With HSE, we obtain for a Sr-for-Ca substitution (Sr$_{\mathrm{Ca}}$) in a sheet of calcium hydride iodide (25% Sr) an out-of-plane distance between the outermost atoms of 5.725 angstrom, a mean distance between the dopant and its 4 nearest neighbours of 2.482 angstrom and a relative variation of the area per atom of 3.192 %.
With GGA-PBEsol, we obtain for TiIrGa$_{5}$ (P4/mmm) a density of states within about 0.4 eV of the Fermi energy of 0.472 states/eV per atom, an isotropic shear modulus μ (Hill approximation) of 42.18 GPa, a Hill Young's modulus E$_{H}$ of 113.5 GPa, an elastic tensor component C$_{11}$ of 196.1 GPa, an elastic tensor component C$_{12}$ of 59.55 GPa and an elastic tensor component C$_{13}$ of 101.8 GPa.
With DD-RSH-CAM, we obtain for alpha-triphosphorus pentanitride (C2/c) a computed maximum gap around the Fermi energy of 6.460 eV and a computed E$_{gap}$ (HOMO-LUMO) of 6.460 eV. As measured, P3N5 (amorphous) has an optical gap of 5.1 eV (film, approximate value).
With GGA-PBEsol, we obtain for Ni$_{3}$AgCu$_{2}$Sn$_{2}$ (P-4m2) a density of states within about 0.4 eV of the Fermi energy of 0.515 states/eV per atom.
With GGA-PBEsol, we obtain for the (110) face of Pt$_{3}$Ni$_{5}$ (P4/mmm) (5.6 Å film) a WF of 5.36 eV.
With GGA-PBEsol, we obtain for a Zn-for-Al substitution (Zn$_{\mathrm{Al}}$) in MgLa$_{2}$Al (P4/mmm) (1 in 8) a density of states within about 0.4 eV of the Fermi energy of 0.848 states/eV per atom.
With GGA-PBEsol, we obtain for TaPt$_{2}$ (Immm) a computed E$_{gap}$ of 0.00 eV.
Calculations on Nb$_{3}$Co$_{8}$Al (P3m1) with EV93 yield a density of states within about 0.4 eV of the Fermi energy of 1.292 states/eV per atom, a spin polarization near E$_{F}$ of -14.49 % and a largest local spin magnetic moment μ$_{spin}$ of 0.984 μB.
With SevenNet-0 (machine-learned potential), we obtain for HfMnAu$_{4}$ (P4/mmm) (remark: without LO-TO splitting) a top zone-centre optical mode of 148 cm⁻¹.
With PET-OMat-S+D3(BJ) (machine-learned potential), we obtain for AuGaS$_{2}$ (Ibam) a formation energy per atom of -0.52 eV atom⁻¹.
Calculations on Na$_{2}$PtI$_{6}$ (R-3) with r2SCAN+D3(BJ) yield an electron effective mass of 1.59 mₑ.
Calculations on a neutral Pd-on-W antisite defect (Pd$_{\mathrm{W}}$) in WPd$_{6}$Zn (P4/mmm) (32-atom cell, from the pure elements) with BLYP (remark: doubtful: it includes the strain energy of another functional's geometry) yield a defect formation enthalpy ΔH$_{f}$ of -0.18 eV.